{"compound": "tetragonal GaGe2Sb", "space_group": "I-42d", "system": "(1 1 0) slab, t_film = 10.4 Å", "method": "PBEsol+D3(BJ)", "density of electronic states g(E) within roughly 0.2 eV on either side of the Fermi level [states/eV per atom]": 0.170}
{"compound": "tetragonal Ba2NiSbO6", "space_group": "I4/mmm", "system": "Sr dopant on a Ba site, 1 out of 6", "method": "r²SCAN+SOC", "density of electronic states g(E) within roughly 0.4 eV on either side of the Fermi level [states/eV per atom]": 0.175}
{"compound": "hexagonal HfCu2", "space_group": "P6/mmm", "system": "(11-20) slab, t_film = 10.6 Å", "method": "HSE03", "density of electronic states g(E) within roughly 0.2 eV on either side of the Fermi level [states/eV per atom]": 0.602}
{"compound": "Zr7TaC4N4", "space_group": "Pm", "method": "AM05", "density of electronic states g(E) within roughly 0.4 eV on either side of the Fermi level [states/eV per atom]": 0.321}
{"compound": "orthorhombic AgCu2AsS4", "space_group": "Pmn2_1", "method": "DFT (PBEsol)", "mean atomic volume [Å³/atom]": 19.0}
{"compound": "rhombohedral LaRh2CoGa4", "space_group": "R-3m", "system": "(11-20) slab, t_film = 10.4 Å", "method": "WC", "density of electronic states g(E) within roughly 0.2 eV on either side of the Fermi level [states/eV per atom]": 0.601}
{"compound": "cubic MgTi4O8", "space_group": "F-43m", "system": "(0 0 1) slab, t_film = 4.2 Å", "method": "BEEF-vdW", "remark": "doubtful: it includes the strain energy of another functional's geometry", "E_surf [J/m2]": 0.64}
{"compound": "orthorhombic Rh3Ni", "space_group": "Pmmm", "system": "(1 1 0) slab, t_film = 6.5 Å", "method": "r2SCAN meta-GGA", "density of electronic states g(E) within roughly 0.2 eV on either side of the Fermi level [states/eV per atom]": 1.329, "spin polarization near the Fermi level [%]": -0.57, "highest spin magnetic moment among all atomic sites [Bohr magnetons]": 1.084}